First-principles data

Crystal	Space group	Method	Remark	Energy relative to the P4mm structure [meV/atom]
CaPbNb2O6 (calcium lead niobium oxide)	P4/mmm	DFT (LDA)	doubtful: it includes the strain energy of another functional's geometry	6.48